Calculated properties

According to r2SCAN+SOC, Li2GeSe3 in Imm2 has a CBM effective mass of 0.36 mₑ.
At the MACE-MPA-0 (machine-learned potential) level, ZnHfO3 in R3c (remark: doubtful) shows a heat of formation of -2.80 eV/atom.